First-principles data

| crystal | symmetry | functional | remark | energy of mixing from SiO2 and GeO2 in the P41212 structure [meV/atom] |
|---|---|---|---|---|
| SiGeO4 | C2221 | r²SCAN | doubtful: it includes the strain energy of another functional's geometry | 13.24 |